First-principles data

- ordered Ba0.25Sr0.75Se0.75Te0.25 (Pmmm, No. 47): DFT (r2SCAN) mean bond length at the Sr site for 6-fold coordination 3.233 Å
- ordered Ba0.75Sr0.25CdSbBr (Pm, No. 6): DFT (PBEsol) mean bond length at the Sr site for 6-fold coordination 3.200 Å, mean bond length at the Ba site for 6-fold coordination 3.325 Å
- ordered Ba0.5Sr0.5Ge2Sb2 (P2/m, No. 10): DFT (r2SCAN) mean bond length at the Sr site for 6-fold coordination 3.378 Å, mean bond length at the Ba site for 6-fold coordination 3.440 Å
- CdSr2Ca2O5 (Cm, No. 8): DFT (r2SCAN) mean bond length at the Sr site for 6-fold coordination 2.519 Å, mean bond length at the Ca site for 6-fold coordination 2.430 Å
- Sr5CaSeTe5 (Cm, No. 8): hybrid DFT (HSE06) mean bond length at the Sr site for 6-fold coordination 3.303 Å, mean bond length at the Ca site for 6-fold coordination 3.233 Å
- BaSrCa4O6 (C2/m, No. 12): DFT (r2SCAN) mean bond length at the Sr site for 6-fold coordination 2.569 Å, mean bond length at the Ba site for 6-fold coordination 2.644 Å
- Ba3Sr3ZrO8 (C2/m, No. 12): DFT (r2SCAN) mean bond length at the Sr site for 6-fold coordination 2.630 Å, mean bond length at the Ba site for 6-fold coordination 2.671 Å
- SrAgO2 (C2/m, No. 12): DFT (r2SCAN) mean bond length at the Sr site for 6-fold coordination 2.549 Å